{"formula": "SiO2(101) (α-cristobalite, 4.9 single silanols/nm²)", "case": "band of the Si-O stretch of OH bonded to Si (one mode per cell) at the reacting site after the step O-SiMe3* + GaMe3 → O-GaMe2* + SiMe4 (earlier: SiMe3(NMe2) binds at O-H and loses NMe2 as HNMe2), cell area 1.6 nm²", "xc": "GGA-PBEsol", "remark": "not checked against measurements; the product may have lower forms", "infrared intensity (per cell, field normal to the surface) [km/mol]": 45}